* Ga₂O₃ in the amorphous state, Ga atom (bonded to 4 O; to 5 O without the defect; 2.14 Å from the defect) at an O vacancy (charge +2; the missing O was bonded to 3 Ga; nearest metals Ga at 2.1 Å, Ga at 2.1 Å, Ga at 2.2 Å, Ga at 3.1 Å and Ga at 3.1 Å): r2SCAN (remark: not checked against measurements; a learned potential made the glass; without the cell's charged background, about 0.2 eV higher per unit of positive charge; with the core hole its sign may differ) initial-state Ga 1s core-level binding energy shift relative to the Ga average in the defect-free film 0.19 eV, Ga 1s binding energy shift in the initial-state approximation, relative to the same atom without the defect 0.82 eV
* amorphous gallium-zinc oxide (5:1 Ga:Zn), Ga atom (bonded to 5 O; 3.09 Å from the defect) at an O vacancy (charge 0; the missing O was bonded to 3 Ga; nearest metals Ga at 1.2 Å, Ga at 1.7 Å, Ga at 2.6 Å, Ga at 3.1 Å and Ga at 3.1 Å): r2SCAN (remark: not checked against measurements; a learned potential made the glass; includes a lasting rearrangement of the glass; with the core hole its sign may differ) initial-state Ga 1s core-level binding energy shift relative to the Ga average in the defect-free film 0.09 eV, Ga 1s binding energy shift in the initial-state approximation, relative to the same atom without the defect 0.09 eV